Calculations on a nanosheet of SnSSe with PBE+D3 (remark: doubtful) yield an EA of 5.34 eV.
Calculations on a nanosheet of MgSn3O4 (magnesium tin oxide) (Pmm2) (1 layer) with PBE+D3(BJ) (remark: doubtful) yield an EA of 2.69 eV.
With HSE06@PBE, we obtain for Mg2SnSiN4(100) surface (I-4) (4.7 Å film) an EA of 3.54 eV.
With PBE+D3, we obtain for cinnabar CdTe(10-10) surface (P3121) (5.2 Å film) an EA of 3.83 eV. In experiments on CdTe (zinc blende, F-43m), the electron affinity is 4.3 eV.
Calculations on a nanosheet of Ga6Te3SeS2 with hybrid DFT (HSE06) (remark: doubtful) yield an EA of 3.49 eV.
With AM05, we obtain for the (11-20) surface of Al5P2As3 (R3m) (6.0 Å film) an EA of 4.99 eV.
With HSEsol, we obtain for a nanosheet of MoO3 (molybdenum oxide) an EA of 6.50 eV.
With DFT (r2SCAN), we obtain for ZrGeO4(010) surface (Cmmm) (10.1 Å film) an EA of 5.92 eV.
Calculations on hexagonal Na3Sb(0001) surface (9.5 Å film) with DFT (r2SCAN) yield an EA of 1.84 eV. In experiments on Na3Sb (hexagonal, P63/mmc), the electron affinity is 2.5 eV (n-type).
Calculations on a (11-20)-oriented surface of GaTaC2 (gallium tantalum carbide) (R3m) (8.6 Å film) with PBE0@PBE yield an EA of 3.06 eV.
With vdW-DF2, we obtain for a nanosheet of rhombohedral BN (4 layers) (remark: doubtful) an EA of 1.58 eV. In experiments on BN (cubic, F-43m), the electron affinity is -0.3 eV.
Calculations on a (100)-oriented surface of AgInSe2 (silver indium selenide) (P4/nmm) (7.9 Å film) with DFT (PBEsol) yield an EA of 4.53 eV.
With DFT (PBE), we obtain for wurtzite InAs(10-10) surface (11.2 Å film) an EA of 4.19 eV. Measurements on InAs (phase not stated) find an electron affinity of 4.9 eV (vacuum-cleaved surface).
Calculations on the (110) surface of BeTe (F-43m) (17.8 Å film) with HSE06@PBE yield an EA of 3.32 eV.
With DFT (PBE), we obtain for Zn3SSeTe(11-20) surface (P3m1) (8.2 Å film) an EA of 3.76 eV.
Calculations on a sheet of BiSbSeTe2 (C2/m) (2 layers) with r²SCAN+D4 yield an EA of 4.42 eV.
With PBE0@PBE, we obtain for a nanosheet of MoSSe (P-3m1) (3 layers) (remark: doubtful) an EA of 3.62 eV.
With r²SCAN+D3(BJ), we obtain for a nanosheet of γ-GaSe (1 layer) an EA of 3.58 eV. Measurements on GaSe (phase not stated) find an electron affinity of 3.35 eV.
Calculations on Cd3F2Br4(100) surface (I4/mmm) (4.1 Å film) with PBE+D4 yield an EA of 4.93 eV.
With r²SCAN+rVV10, we obtain for a sheet of SnGeSeTe (Pm) (1 layer) (remark: doubtful) an EA of 4.13 eV.
Calculations on 3C-SiC(110) surface (F-43m) (10.8 Å film, hydrogen-capped) with DFT (PBE) yield an EA of 3.26 eV.
With DFT (PBE), we obtain for a (100)-oriented surface of CuNbO3 (copper niobium oxide) (C2/m) (10.2 Å film) an EA of 4.10 eV.
Calculations on Y2TeO6(10-11) surface (R-3) (19.5 Å film) with DFT (PBEsol) yield an EA of 3.15 eV.
Calculations on HgGeSe2(100) surface (Pmn21) (9.8 Å film) with PW91 yield an EA of 4.99 eV.
Calculations on a sheet of ScSbSe2Te with DFT (PBE) (remark: doubtful) yield an EA of 3.98 eV.
Calculations on a nanosheet of TaNbWSe4S2 with DFT (PBE) (remark: doubtful) yield an EA of 5.41 eV.
Calculations on the (100) surface of ZrO2 (Pca21) (7.9 Å film) with PBE0@PBE yield an EA of 2.68 eV. As measured, ZrO2 (phase not stated) has an electron affinity of 2.4 eV.
Calculations on a nanosheet of Li3AlGa2S6 (lithium aluminum gallium sulfide) (C2) (3 layers) with r²SCAN+D3(BJ)-ATM yield an EA of 4.42 eV.
With DFT (r2SCAN), we obtain for a (001)-oriented surface of KNaTe (potassium sodium telluride) (Pnma) (18.5 Å film) an EA of 1.25 eV.
With DFT (PBE), we obtain for cristobalite-type GeO2(100) surface (P41212) (7.5 Å film) an EA of 5.14 eV.
Calculations on a nanosheet of Cd4I3Br3Cl2 with PBE+D3 (remark: doubtful) yield an EA of 3.76 eV.
With HSEsol, we obtain for the (11-20) surface of SnSi3 (P3m1) (10.0 Å film, hydrogen-capped) an EA of 3.21 eV.